Computed values

| formula | symmetry | system | functional | remark | result |
|---|---|---|---|---|---|
| HfZr | #187 | (11-20) facet, 9.5 Å film | DFT (PBE) | doubtful | density of states within about 0.2 eV of the Fermi level 0.889 states/eV per atom |
| CaF2-type nickel disilicide | - | - | WC | - | density of states within about 0.2 eV of the Fermi level 0.304 states/eV per atom; mean Fermi velocity 6.848 10⁵ m/s |
| orthorhombic platinum monosilicide | - | (100) facet, 11.1 Å film | optB88-vdW | - | density of states within about 0.2 eV of the Fermi level 0.286 states/eV per atom |
| η-AuSn4 | #68 | (001) facet, 6.4 Å film | r2SCAN meta-GGA | - | density of states within about 0.2 eV of the Fermi level 0.370 states/eV per atom |
| SbVSe4 | #74 | (110) facet, 10.3 Å film | DFT (PBEsol) | doubtful | density of states within about 0.2 eV of the Fermi level 0.340 states/eV per atom |
| TiMo | Cmmm | (010) surface, 11.7 Å film | DFT (PBE) | - | density of states within about 0.2 eV of the Fermi level 1.230 states/eV per atom |
| Hf3ZrN4 | #44 | (100) facet, 6.2 Å film | DFT-LDA | - | density of states within about 0.2 eV of the Fermi level 0.617 states/eV per atom |
| Ge3C | #187 | (11-20) facet, 9.0 Å film | DFT (PBE) | - | density of states within about 0.2 eV of the Fermi level 0.136 states/eV per atom |
| CoPt | - | (11-20)-oriented film, about 8 Å thick ({110} on the underlying cubic axes), with Fe for the outermost Co | DFT (PBE) | - | density of states within about 0.2 eV of the Fermi level 1.098 states/eV per atom; spin polarisation near the Fermi level -70.52 %; largest spin moment on one atom 3.148 μB |
| TiW2 | Fmmm | - | DFT (PBEsol) | - | density of states within about 0.2 eV of the Fermi level 1.015 states/eV per atom; mean Fermi velocity 4.475 10⁵ m/s |
| CrFe2 | - | (10-10) film, about 10 Å thick ({211} on the underlying cubic axes), with Ni for the outermost Fe | DFT (PBEsol) | - | density of states within about 0.2 eV of the Fermi level 1.260 states/eV per atom; spin polarisation near the Fermi level 0.23 %; largest spin moment on one atom 1.987 μB |
| NiRu | #123 | (110) facet, 10.9 Å film | r2SCAN+rVV10 | - | density of states within about 0.2 eV of the Fermi level 1.397 states/eV per atom |
| Co3Fe | Pm-3m | (111) surface, 8.0 Å film | LDA (VWN) | - | density of states within about 0.2 eV of the Fermi level 1.113 states/eV per atom; spin polarisation near the Fermi level -52.74 %; largest spin moment on one atom 2.665 μB |
| TaTiSi2 | #65 | (100) facet, 8.9 Å film | DFT (PBE) | doubtful | density of states within about 0.2 eV of the Fermi level 0.766 states/eV per atom |
| TiSi | - | (001) film, about 10 Å thick | DFT-LDA | - | density of states within about 0.2 eV of the Fermi level 0.864 states/eV per atom |
| ZrTiSi2 | Pmn21 | (100) surface, 7.5 Å film | RPBE | - | density of states within about 0.2 eV of the Fermi level 0.585 states/eV per atom |
| PaPt3 | #194 | (0001) facet, 10.1 Å film | r2SCAN meta-GGA | - | density of states within about 0.2 eV of the Fermi level 0.646 states/eV per atom |
| CoPt2NiSi2 | #160 | (11-20) facet, 5.7 Å film | DFT (PBEsol) | - | density of states within about 0.2 eV of the Fermi level 0.773 states/eV per atom; spin polarisation near the Fermi level -19.83 %; largest spin moment on one atom 1.022 μB |
| Al3N2As | #156 | (11-20) facet, 9.8 Å film | DFT (PBE) | - | density of states within about 0.2 eV of the Fermi level 0.058 states/eV per atom |
| Ni9Al2Ge | #164 | (0001) facet, 18.3 Å film | DFT (PBEsol) | doubtful | density of states within about 0.2 eV of the Fermi level 1.101 states/eV per atom; spin polarisation near the Fermi level -28.70 % |
| LaYSi | I4/mmm | (100) surface, 4.4 Å film | optB88-vdW | - | density of states within about 0.2 eV of the Fermi level 1.351 states/eV per atom |
| Pt2SSe3 | Pm | - | r2SCAN meta-GGA | - | density of states within about 0.2 eV of the Fermi level 0.139 states/eV per atom |
| MgSiTe3 | #160 | - | DFT-LDA | doubtful: the k-mesh, or the interpolation on it, may be too coarse | density of states within about 0.2 eV of the Fermi level 0.479 states/eV per atom |
| metallic silver (Ag) | - | (0001)-oriented film, about 7 Å thick, with Cu for the outermost Ag | DFT-LDA | doubtful | density of states within about 0.2 eV of the Fermi level 0.366 states/eV per atom |